gallium mononitride, In_Ga-Vac_N, q = 0, S = 1/2, approximate Cs symmetry / PBEsol on HSE06 geometries / net spin on all the Ga atoms: 0.54 electrons / net spin on all the In atoms: 0.08 electrons / net spin on all the N atoms: 0.39 electrons
β-Ga2O3 (C2/m), Sn on Ga's site next to interstitial O, charge 0, spin 1/2, on the Ga site with 6 O at a mean 2.00 Å, about C1 symmetry / PBEsol on HSE06 geometries (remark: this charge is never the stable one) / net spin on all the Ga atoms: -0.01 electrons / net spin on all the O atoms: 1.02 electrons / net spin on all the Sn atoms: -0.01 electrons
gallium monophosphide, Te_P-Vac_Ga, q = +1, S = 3/2, approximately C_3v symmetry / PBEsol on HSE06 geometries (remark: the ground state is unsure; not a gapped ground state in this method) / net spin on all the Ga atoms: 0.37 electrons / net spin on all the P atoms: 2.46 electrons / net spin on all the Te atoms: 0.17 electrons